Computed values

Crystal; Space group; Case; Method; Remark; Result; measured
HfP2S6; R3; -; r²SCAN; -; calculated E_gap 2.45 eV; -
Cu16ZnGa6ZrB8S32; P1; -; r2SCANh; -; "calculated band gap in the presence of spin-orbit coupling 1.33 eV; ρ 4.27 g/cc; E_compound − E_competing phases 36 meV/atom"; -
trigonal K4Pd3S2; P-3m1, trigonal; -; r²SCAN; -; enthalpy of formation -0.69 eV per atom; -
Nb3C2As; P63/mmc; (10-10) surface; r²SCAN; on (10−10), O next to Nb, H to As, at a higher saddle than the lowest, with the bond at 1.47 Å; r2SCAN transition-state energy for H2O dissociation -0.14 eV; -
tetragonal LiGdAg7Hg16Ga7S32; P-42m, tetragonal; -; r²SCAN; -; "shear modulus μ 15 GPa; elastic modulus 40 GPa"; -
L10 FeNi; P4/mmm, tetragonal; -; r²SCAN; -; "ρ 8.55 g/cc; E_compound − E_competing phases -7 meV/atom; atomisation energy per atom 4.75 eV per atom; total density of states (TDOS) at EF 0.61 per eV per atom"; FeNi (tetrataenite, P4/mmm): density 8.28 g/cm³
tetragonal NaMg2Hf2Ta11; P4/mmm, tetragonal; -; r²SCAN; -; "ρ 12.46 g/cc; E_compound − E_competing phases 61 meV/atom; atomisation energy per atom 6.49 eV per atom; total density of states (TDOS) at EF 1.03 per eV per atom"; -
triclinic RbSeS; P-1, triclinic; -; r2SCAN+rVV10; -; "ρ 3.43 g/cc; E_compound − E_competing phases 47 meV/atom; atomisation energy per atom 2.99 eV per atom"; -